Computed values

compound; space group; case; experiment; theory; remark; result
CoNi2Al3; P2_1/m; (010) facet, film thickness 6.0 Å; -; DFT-LDA; -; workfunction 4.92 eV
MoSTe; -; 2D slab; -; HSE06 hybrid DFT; doubtful; valence band maximum below the vacuum level 4.84 eV
BiSb3Te6; Cm; Bi_Te^{0} (next to 2 Sb), supercell size: 30 atoms, reference: pure elements; -; PET-OMat-S (machine-learned potential); doubtful: it includes the strain energy of another functional's geometry; defect formation enthalpy ΔH_f 0.06 eV
Li3In2CoO6; C2/m; -; -; PBE+U; -; V/N 10.4 Å3/atom
Li2MgC2O6; P-1; -; -; DFT-LDA; -; calculated electronic band gap 4.40 eV
AuIn4; C2/m; (100) facet, film thickness 12.3 Å; -; DFT (PBEsol); -; γ_surf 0.53 J/m²
WMo2S4Te2; -; sheet; -; PBE+rVV10L; -; valence band maximum below the vacuum level 5.19 eV
Ge3Si3N8; Cc; vanadium on the Ge site (site 2 of 3), 1 in every 6 substituted; -; DFT (PBE); -; largest on-site spin moment 0.894 μ_B
In2TeS; Pmn2_1; -; -; PBE0@PBE; -; calculated electronic band gap 1.28 eV
La5YTa2O14; C2/m; -; -; r2SCAN meta-GGA; -; "mean interatomic distance between lanthanum and its 4 nearest neighbouring atoms 2.422 angstrom; mean interatomic distance between yttrium and its 4 nearest neighbouring atoms 2.315 angstrom"
Cs3SnPb2Br9; P-3m1; -; -; MACE-MPA-0 (machine-learned potential); -; V/N 42.7 Å3/atom
MgZnGeO4; Imma; -; -; DFT (PBEsol); -; m_e* 0.26 m₀
WMoTe4; C2/m; 2D slab, 2L; -; DFT (PBEsol); -; electron affinity (EA) 3.76 eV
Pb3S2Se; P-3m1; (11-20) facet, film thickness 6.4 Å; -; DFT (PBEsol); doubtful: it includes the strain energy of another functional's geometry; γ_surf 0.65 J/m²
Ge3Si13; Cm; Vac_Si^{0} (site 12 of 13), Ge-rich environment, 32 atoms per supercell; -; DFT-LDA; doubtful: it includes the strain energy of another functional's geometry; defect formation enthalpy ΔH_f 3.11 eV
ZrTaC2; R-3m; (11-20) facet, film thickness 8.0 Å; -; DFT (PBEsol); -; "average nearest-neighbor distance 2.165 angstrom; geometric slab thickness excluding atomic radii 6.341 angstrom; minimum distance between any two atoms 2.064 angstrom"
NbW2; I4/mmm; H_i^{0}, biaxial ε_∥ = -1.6% on (001), 27 atoms/cell; -; DFT (PBE); -; near-Fermi-level density of states (DOS, window half-width ≈ 0.4 eV) 0.412 states/eV per atom
MgLiBi; F-43m; (110) surface, 4.6 Å film; -; PBE+D3(BJ); doubtful: the cells may differ in a second way, such as a distortion that only some of them made, so their differences needn't come from the stated change; valence band maximum below the vacuum level 4.20 eV
FeCo4ZnO8; R3m; -; -; MACE-MPA-0 (machine-learned potential); -; "S-wave velocity of the polycrystalline material 3.223 km/s; θ_D^el 492.0 K"
NiAsP; Pca2_1; Vac_Ni^{0}, supercell size: 24 atoms, reference: pure elements; -; PET-OMat-S (machine-learned potential); -; defect formation enthalpy ΔH_f 3.32 eV
GeSiO4; P2_1/c; -; -; WC; doubtful: it includes the strain energy of another functional's geometry; formation enthalpy -2.14 eV per atom
Ga2AlN2As; P3m1; -; -; DFT (PBEsol); -; near-Fermi-level density of states (DOS, window half-width ≈ 0.4 eV) 0.152 states/eV per atom
Ga4PN2As; Amm2; -; -; MACE-MPA-0 (machine-learned potential); -; mixing enthalpy with respect to Amm2 Ga4P3As and Amm2 Ga4N3As 75.55 meV/atom
monoclinic ZrO2; P21/c; (001) surface, 10.4 Å film; ZrO2 (phase not stated): electron affinity 2.07 eV; RPBE; -; electron affinity (EA) 3.20 eV
HfZrO4; Cmmm; (010) facet, film thickness 10.4 Å; -; DFT (PBE); -; valence band maximum below the vacuum level 6.89 eV
NiCu2Al; F-43m; (110) facet, film thickness 10.1 Å; -; r2SCAN meta-GGA; -; near-Fermi-level density of states (DOS, window half-width ≈ 0.2 eV) 0.460 states/eV per atom
NbMoS4; P-3m1; As_S (site 4 of 4), x_As = 4.17%; -; GFN1-xTB (tight binding); -; near-Fermi-level density of states (DOS, window half-width ≈ 0.4 eV) 0.620 states/eV per atom
Cu2AgTaSe4; P-42m; -; -; DFT (PBEsol); -; formation enthalpy -0.45 eV per atom
InGa2P3; P63mc; -; -; r2SCAN meta-GGA; -; "a 3.946 angstrom; c-axis lattice parameter 19.61 angstrom; crystallographic density D_x 4.359 g/cm^3; average nearest-neighbor distance 2.392 angstrom; minimum distance between any two atoms 2.357 angstrom"
K2Ba3Ca3; R3m; -; -; PET-OMAD-S (machine-learned potential); -; formation enthalpy 0.12 eV per atom
Fe2CoNi; P4/mmm; (110) facet, film thickness 6.1 Å; -; DFT (PBEsol); -; workfunction 4.97 eV
MgCdZnHgTe4; Aem2; -; -; r2SCAN meta-GGA; -; "hole effective mass (harmonic mean over directions) 0.225 m₀; mixing enthalpy with respect to Pmm2 MgCdHg2Te4 and Pmm2 MgCdZn2Te4 -2.677 meV/atom"